First-principles data

G0W0@r2SCAN (with r2SCAN's spin-orbit coupling added) run on InSbSe (Pm) finished: calculated least direct gap by G0W0 with spin-orbit coupling = 1.90 eV, calculated excess of the least direct gap over the band gap by G0W0 with spin-orbit coupling = 0.31 eV
G0W0@r2SCAN (with r2SCAN's spin-orbit coupling added) run on KBaVO4 (Pnma) finished: calculated least direct gap by G0W0 with spin-orbit coupling = 6.70 eV, calculated excess of the least direct gap over the band gap by G0W0 with spin-orbit coupling = 0.02 eV
G0W0@r2SCAN (with r2SCAN's spin-orbit coupling added) run on Cd3BeSe4 (P-43m) finished: calculated least direct gap by G0W0 with spin-orbit coupling = 2.27 eV, calculated excess of the least direct gap over the band gap by G0W0 with spin-orbit coupling = 0.00 eV
G0W0@r2SCAN (with r2SCAN's spin-orbit coupling added) run on HgBe2Te3 (Cc) finished: calculated least direct gap by G0W0 with spin-orbit coupling = 2.33 eV, calculated excess of the least direct gap over the band gap by G0W0 with spin-orbit coupling = 0.17 eV
G0W0@r2SCAN (with r2SCAN's spin-orbit coupling added) run on PtS (P42/m) finished: calculated least direct gap by G0W0 with spin-orbit coupling = 0.85 eV, calculated excess of the least direct gap over the band gap by G0W0 with spin-orbit coupling = 0.00 eV
G0W0@r2SCAN (with r2SCAN's spin-orbit coupling added) run on SnBrF (P4/nmm) finished: calculated least direct gap by G0W0 with spin-orbit coupling = 3.61 eV, calculated excess of the least direct gap over the band gap by G0W0 with spin-orbit coupling = 0.17 eV
G0W0@r2SCAN (with r2SCAN's spin-orbit coupling added) run on LiGaPo2 (I-42d) finished: calculated least direct gap by G0W0 with spin-orbit coupling = 0.88 eV, calculated excess of the least direct gap over the band gap by G0W0 with spin-orbit coupling = 0.00 eV
G0W0@r2SCAN (with r2SCAN's spin-orbit coupling added) run on BaS3 (barium trisulfide) (P-421m) finished: calculated least direct gap by G0W0 with spin-orbit coupling = 3.04 eV, calculated excess of the least direct gap over the band gap by G0W0 with spin-orbit coupling = 0.03 eV
G0W0@r2SCAN (with r2SCAN's spin-orbit coupling added) run on Ag2CdSiSe3S (Pc) finished: calculated least direct gap by G0W0 with spin-orbit coupling = 2.22 eV, calculated excess of the least direct gap over the band gap by G0W0 with spin-orbit coupling = 0.12 eV
G0W0@r2SCAN (with r2SCAN's spin-orbit coupling added) run on Cd2ZnS3 (Imm2) finished: calculated least direct gap by G0W0 with spin-orbit coupling = 2.61 eV, calculated excess of the least direct gap over the band gap by G0W0 with spin-orbit coupling = 0.00 eV
G0W0@r2SCAN (with r2SCAN's spin-orbit coupling added) run on WZ indium phosphide finished: calculated least direct gap by G0W0 with spin-orbit coupling = 1.50 eV, calculated excess of the least direct gap over the band gap by G0W0 with spin-orbit coupling = 0.00 eV
G0W0@r2SCAN (with r2SCAN's spin-orbit coupling added) run on Rb2RuONBr5 (Pnma) finished: calculated least direct gap by G0W0 with spin-orbit coupling = 3.61 eV, calculated excess of the least direct gap over the band gap by G0W0 with spin-orbit coupling = 0.00 eV
G0W0@r2SCAN (with r2SCAN's spin-orbit coupling added) run on kesterite-type Ag2ZnGeS4 finished: calculated least direct gap by G0W0 with spin-orbit coupling = 2.20 eV, calculated excess of the least direct gap over the band gap by G0W0 with spin-orbit coupling = 0.00 eV
G0W0@r2SCAN (with r2SCAN's spin-orbit coupling added) run on ullmannite-type BiIrS finished: calculated least direct gap by G0W0 with spin-orbit coupling = 1.38 eV, calculated excess of the least direct gap over the band gap by G0W0 with spin-orbit coupling = 0.29 eV
G0W0@r2SCAN (with r2SCAN's spin-orbit coupling added) run on AgZnGaTe3 (Cm) finished: calculated least direct gap by G0W0 with spin-orbit coupling = 1.00 eV, calculated excess of the least direct gap over the band gap by G0W0 with spin-orbit coupling = 0.00 eV
G0W0@r2SCAN (with r2SCAN's spin-orbit coupling added) run on Ag2ZnGeSeS3 (Cm) finished: calculated least direct gap by G0W0 with spin-orbit coupling = 1.56 eV, calculated excess of the least direct gap over the band gap by G0W0 with spin-orbit coupling = 0.00 eV
G0W0@r2SCAN (with r2SCAN's spin-orbit coupling added) run on MgCdZn2Se4 (I-42m) finished: calculated least direct gap by G0W0 with spin-orbit coupling = 2.70 eV, calculated excess of the least direct gap over the band gap by G0W0 with spin-orbit coupling = 0.00 eV
G0W0@r2SCAN (with r2SCAN's spin-orbit coupling added) run on CaGe2O5 (P-1) finished: calculated least direct gap by G0W0 with spin-orbit coupling = 5.51 eV, calculated excess of the least direct gap over the band gap by G0W0 with spin-orbit coupling = 0.04 eV
G0W0@r2SCAN (with r2SCAN's spin-orbit coupling added) run on ZnGaAsS (R3m) finished: calculated least direct gap by G0W0 with spin-orbit coupling = 2.11 eV, calculated excess of the least direct gap over the band gap by G0W0 with spin-orbit coupling = 0.00 eV
G0W0@r2SCAN (with r2SCAN's spin-orbit coupling added) run on cubic double perovskite strontium aluminum niobate finished: calculated least direct gap by G0W0 with spin-orbit coupling = 5.07 eV, calculated excess of the least direct gap over the band gap by G0W0 with spin-orbit coupling = 0.00 eV
G0W0@r2SCAN (with r2SCAN's spin-orbit coupling added) run on CuPt-ordered Ga0.5Al0.5As finished: calculated least direct gap by G0W0 with spin-orbit coupling = 1.88 eV, calculated excess of the least direct gap over the band gap by G0W0 with spin-orbit coupling = 0.00 eV
G0W0@r2SCAN (with r2SCAN's spin-orbit coupling added) run on KCaBr3 (potassium calcium bromide) (Pnma) finished: calculated least direct gap by G0W0 with spin-orbit coupling = 7.39 eV, calculated excess of the least direct gap over the band gap by G0W0 with spin-orbit coupling = 0.00 eV
G0W0@r2SCAN (with r2SCAN's spin-orbit coupling added) run on ordered Hf0.75Zr0.25O2 (P1) finished: calculated least direct gap by G0W0 with spin-orbit coupling = 6.46 eV, calculated excess of the least direct gap over the band gap by G0W0 with spin-orbit coupling = 0.29 eV
G0W0@r2SCAN (with r2SCAN's spin-orbit coupling added) run on Sr3Ga4O9 (P-1) finished: calculated least direct gap by G0W0 with spin-orbit coupling = 5.59 eV, calculated excess of the least direct gap over the band gap by G0W0 with spin-orbit coupling = 0.06 eV